[PET-OMat-S (machine-learned potential)] hexagonal SrNi2Ga3 [#191]: C44 = 50.48 GPa, VRH Poisson's ratio = 0.282, longitudinal wave speed cL in a polycrystal = 4.532 km s⁻¹, vt (polycrystal) = 2.497 km s⁻¹, Debye temperature from elastic constants = 321.0 K
[PET-OMAD-S (machine-learned potential)] trigonal TaV2N3 [#157]: C44 = 44.56 GPa, VRH Poisson's ratio = 0.401, longitudinal wave speed cL in a polycrystal = 6.004 km s⁻¹, vt (polycrystal) = 2.445 km s⁻¹, Debye temperature from elastic constants = 368.6 K
[GGA-PBEsol] cubic La2PtPd [#225]: C44 = 13.98 GPa, VRH Poisson's ratio = 0.408, longitudinal wave speed cL in a polycrystal = 3.291 km s⁻¹, vt (polycrystal) = 1.296 km s⁻¹, Debye temperature from elastic constants = 152.8 K
[SevenNet-0 (machine-learned potential)] RbGeSbI6 [P312]: C44 = 3.35 GPa, VRH Poisson's ratio = 0.320, longitudinal wave speed cL in a polycrystal = 1.666 km s⁻¹, vt (polycrystal) = 0.858 km s⁻¹, Debye temperature from elastic constants = 77.82 K
[r²SCAN] FeCuN [P4/nmm] (remark: doubtful): C44 = 46.97 GPa, VRH Poisson's ratio = 0.322, longitudinal wave speed cL in a polycrystal = 5.904 km s⁻¹, vt (polycrystal) = 3.024 km s⁻¹, Debye temperature from elastic constants = 462.9 K
[GGA-PBEsol] hexagonal LuNiAs [#194]: C44 = 57.15 GPa, VRH Poisson's ratio = 0.303, longitudinal wave speed cL in a polycrystal = 4.418 km s⁻¹, vt (polycrystal) = 2.348 km s⁻¹, Debye temperature from elastic constants = 305.1 K
[MACE-MPA-0+D3(BJ) (machine-learned potential)] trigonal Na2ThBr6 [#162]: C44 = 4.45 GPa, VRH Poisson's ratio = 0.267
[LDA] tetragonal CuIn3P2S2 [#115]: C44 = 38.43 GPa, VRH Poisson's ratio = 0.325, longitudinal wave speed cL in a polycrystal = 4.812 km s⁻¹, vt (polycrystal) = 2.452 km s⁻¹, Debye temperature from elastic constants = 288.7 K